Computed values

When Ni2Mn3O8 [No. 12] is calculated with r²SCAN+U, the Ni magnetic moment is -1.65 Bohr magnetons.